Compound  Symmetry  Method  Remark  Result
In4Br7  R-3m, rhombohedral  r2SCAN+rVV10  -  ΔE(VB1–VB2) 0.08 eV
Sr2PtAuIn4  Amm2, orthorhombic  r2SCAN meta-GGA  -  bare conduction-electron plasma energy Ep 4.34 eV; lowest of the three principal unscreened plasma energies 3.74 eV; lowest plasmon excitation energy 10.95 eV; solar-weighted absorptance of an optically thick sample 41 %; visible light transmission (VLT) through a 10 nm film 24 %; hyperbolic bandwidth 0.00 eV
CoNiZn4  Cmmm  r2SCAN meta-GGA  -  compression modulus 92 GPa
BaZrN2  I-42d, tetragonal  r2SCAN meta-GGA  -  in-plane (ab) electron effective mass 0.92 m_0; electron effective mass along the c axis 11 m_0
La4Ir2Au5  P2/m  r2SCAN meta-GGA  -  C_abs/V of a small sphere in water (400–700 nm) 16 μm²/μm³; C_abs/V of a small sphere in water (700–1350 nm) 6.2 μm²/μm³
C11H12F2O4  C2, monoclinic  r2SCAN+rVV10  -  ΔE(VB1–VB2) 0.03 eV
La2Pd4Zn3  Cmce, orthorhombic  r2SCAN meta-GGA  metallic, and in good metals electrons carry most of the heat  bulk modulus divided by modulus of rigidity 3.30; longitudinal wave speed cL 3.98 km s⁻¹; shear wave velocity 1.85 km s⁻¹; average sound speed v_avg 2.08 km s⁻¹; Debye temperature θD 233 K; amorphous limit of the lattice thermal conductivity 0.60 W/(m·K)
Y2MgAu4In  P4/mmm, tetragonal  r2SCAN meta-GGA  -  compression modulus 96 GPa
TiNiRhIn  F-43m  r2SCAN meta-GGA  -  bare conduction-electron plasma energy Ep 1.56 eV; lowest of the three principal unscreened plasma energies 1.44 eV; lowest plasmon excitation energy 13.85 eV; solar-weighted absorptance of an optically thick sample 46 %; visible light transmission (VLT) through a 10 nm film 25 %; average imaginary part of the interband relative permittivity (800–2500 nm) 39
Sr2Ga5Ge  Cmcm, orthorhombic  r2SCAN meta-GGA  -  computed energy band gap 0.00 eV
Hf4InGeC2  P-6m2  r2SCAN meta-GGA  -  bare conduction-electron plasma energy Ep 4.20 eV; lowest of the three principal unscreened plasma energies 2.89 eV; lowest plasmon excitation energy 16.04 eV; localised surface plasmon Q factor (−ε1/ε2) for 633 nm light 0.04; solar-weighted absorptance of an optically thick sample 46 %; visible light transmission (VLT) through a 10 nm film 28 %
VCrSi4  P2  r2SCAN meta-GGA  -  density of electronic states at εF 0.28 per eV per atom
C8H18N2O4  P-1, triclinic  r2SCAN+rVV10  -  elastic tensor component C11 37.9 GPa; elastic tensor component C12 8.4 GPa; elastic tensor component C13 13.8 GPa; elastic tensor component C22 22.9 GPa; elastic tensor component C23 12.2 GPa; elastic tensor component C33 29.5 GPa
GaCr5Se8  C2/m, monoclinic  r2SCAN meta-GGA  -  E_VBM − E_VBM(opposite spin) 0.34 eV; spin splitting between the conduction band edges 0.52 eV
Sr6PtBi2  P-62m, hexagonal  r2SCAN+rVV10  -  Sr–Pt nearest-neighbor distance 3.21 angstrom; Sr–Bi nearest-neighbor distance 3.42 angstrom
Ag2Au3In  Pmmn, orthorhombic  r2SCAN meta-GGA  -  imaginary part of the interband dielectric function at 3 eV 5.8; imaginary part of the interband dielectric function at 5 eV 4.1